{"compound": "AlS", "space_group": "R3m", "method": "DFT-r2SCAN", "bulk modulus [GPa]": 25}
{"compound": "Dy3NiGaSe7", "space_group": "P63", "method": "r²SCAN+DMFT at 600 K, paramagnetic", "remark": "4f moments left out; 4f levels left out", "largest instantaneous local magnetic moment along one axis from DMFT [μ_B]": 1.86, "maximum persistent local moment μ_loc (one Cartesian component, paramagnetic DMFT) [μ_B]": 1.80, "DMFT band gap in the paramagnetic phase [eV]": 2.41}
{"compound": "MoGa2", "space_group": "Fddd, No. 70", "system": "(3 0 1) facet", "method": "r²SCAN+rVV10", "work function [eV]": 4.42}
{"compound": "HfFeAl", "space_group": "Cmcm", "method": "DFT-r2SCAN", "rigidity modulus [GPa]": 91, "modulus of elasticity in tension [GPa]": 221}